Task: estimate the r²SCAN+D3(BJ)-ATM result for wolframite-type magnesium molybdate(010) (5.7 Å slab).
Answer: ionisation energy 7.35 eV

Task: estimate the r2SCAN meta-GGA result for a selenium dopant on a chlorine site (Se$_\text{Cl}$) (4-fold site) in tetragonal rubidium silver bismuth chloride (I4/m) (1 of 18 replaced).
Answer: a-axis lattice constant 7.374 angstrom, c-axis lattice parameter 11.07 angstrom, average nearest-neighbor distance at the 2-coordinate dopant site 2.602 angstrom and per-atom volume change ΔV/V$_0$ -0.244 %

Task: estimate the SCAN result for a selenium dopant on an iodine site (Se$_\text{I}$) (site 2 of 2) in a sheet of Bi$_2$STeI$_2$ (1 of 12 replaced) (remark: doubtful).
Answer: workfunction 6.39 eV

Task: estimate the r2SCAN meta-GGA result for trigonal EuCd$_2$Sb$_2$ (P$\bar{3}$m1).
Answer: mean density of states in a window of roughly ±0.2 eV centred on E$_F$ 0.362 states/eV per atom, spin polarisation of the electronic states near the Fermi level 93.60 % and maximum atom-resolved spin moment 6.571 μ_B

Q: What does HSE06 hybrid DFT give for a neutral oxygen monovacancy (v$_\text{O}$) (next to 2 Ti and 2 V) in orthorhombic V$_4$HfTiO$_{10}$ (Amm2) (48 atoms per supercell, pure elements as reference)?
A: The defect formation enthalpy ΔH$_f$ is 5.59 eV.

Task: estimate the rVV10 result for a two-dimensional (2D) nanosheet of orthorhombic YCuMnTe$_3$ (Cmcm) (2-layer slab).
Answer: mean nearest-neighbour distance 2.746 angstrom, thickness excluding van der Waals radii 11.64 angstrom and mean interlayer distance 7.277 angstrom

Task: estimate the HSEsol result for hexagonal TaCo$_3$(10$\bar{1}$0) (P6$_3$/mmc) (8.8 Å slab).
Answer: computed bandgap 0.00 eV

Task: estimate the DFT (PBEsol) result for a neutral oxygen monovacancy (V$_\text{O}$) (next to 2 O, 1 Ru and 2 W) in orthorhombic RuWO$_5$ (Pmma) (28 atoms per supercell, pure elements as reference).
Answer: defect formation enthalpy ΔH$_f$ 3.78 eV

Task: estimate the optB88-vdW result for the (001) surface plane of LiNaSe2Zn (C2/m, monoclinic) (d_slab = 7.9 Å).
Answer: computed lowest direct band-gap energy E$_{dir}$ 1.718 eV

Q: What does DFT (PBEsol) give for a neutral aluminum-on-molybdenum antisite (Al$_\text{Mo}$) in tetragonal Ti$_3$Mo$_2$Al (P4/mmm) (24 atoms per supercell, pure elements as reference)?
A: The defect formation enthalpy ΔH$_f$ is -0.91 eV.

Q: What does r2SCAN meta-GGA give for hexagonal Ca$_2$Mg$_3$Ag(10$\bar{1}$0) (P6$_3$/mmc) (5.3 Å slab)?
A: The mean nearest-neighbour distance is 3.112 angstrom, the distance between the top and bottom atomic planes of the slab is 3.649 angstrom and the minimum interatomic distance is 2.939 angstrom.

Task: estimate the r2SCAN meta-GGA result for the (100) surface of Pd4AgSn (C2/m) (12.6 Å film).
Answer: mean density of states in a window of roughly ±0.2 eV centred on E$_F$ 0.423 states/eV per atom